DFT results

Crystal	Case	Theory	Remark	Harmonic wavenumber of the band's lowest mode [cm-1]	Harmonic wavenumber of the band's highest mode [cm-1]
OH-terminated α-cristobalite SiO$_{2}$(101) with 4.9 single Si-OH groups per nm²	band of the Si-O stretch of OH bonded to Si (2 modes per cell) at the reacting site before the step Hf-O-H* + SiH(NMe2)3 → Hf-O-SiH(NMe2)2* + HNMe2 (earlier: HfCl4 binds at O-H and loses Cl as HCl, then H2O replaces the grafted group's Cl with OH, releasing HCl (three times)), 1.6 nm² cell	r²SCAN+rVV10	such values missed their lab check in r2SCAN+rVV10	934	960